A surface O atom (bonded to 3 Hf, and to Mo of the adsorbate; 1.2 Å below the adsorbate-free surface's top heavy atom) beside intact adsorbed Mo(NtBu)2(NMe2)2 on (-111)-oriented monoclinic HfO2 after surface hydroxylation (2.3 × 10¹⁴ terminal and 2.3 × 10¹⁴ bridging OH groups/cm²) (surface coverage 0.57 nm⁻²) was studied in PBEsol ΔSCF on r2SCAN+rVV10 geometries (remark: its lab check passed, but had no case like this), where its core-level O 1s binding energy (from the vacuum level of the adsorbate-free surface, calibrated to one measured line) equals 534.85 eV and its core-level O 1s binding-energy shift (relative to the substrate's own line) equals -0.49 eV.
Within HSE06 ΔSCF on r2SCAN+rVV10 geometries, a surface O atom (bonded to H and Si, and to Ga of the adsorbate; donating an H bond to O; 0.1 Å below the adsorbate-free surface's top heavy atom) beside the adsorbed product of the step O-GaCl2* + H → O-GaCl* + HCl (earlier: GaCl3 monomer binds at O-H and loses Cl as HCl) on α-cristobalite SiO2(101) with 4.9 single silanols per nm² (coverage 0.61 per nm²) (remark: its lab check passed, but had no case like this; the product may have lower forms) is found to have a core-level O 1s binding energy (from the vacuum level of the adsorbate-free surface, calibrated to one measured line) of 539.43 eV and a core-level O 1s binding-energy shift (relative to the substrate's own line) of 1.48 eV.
Within PBEsol ΔSCF on r2SCAN+rVV10 geometries, a surface O atom (bonded to 2 H and Al; donating an H bond to O; 0.3 Å below the adsorbate-free surface's top heavy atom) beside intact adsorbed EtOH on hydroxylated α-Al2O3(0001) substrate with 5.1 × 10¹⁴ terminal and 5.1 × 10¹⁴ bridging OH groups per cm² (surface coverage 0.73 nm⁻²) (remark: a bond of the surface opens) is found to have a core-level O 1s binding energy (from the vacuum level of the adsorbate-free surface, calibrated to one measured line) of 539.61 eV and a core-level O 1s binding-energy shift (relative to the substrate's own line) of 3.10 eV.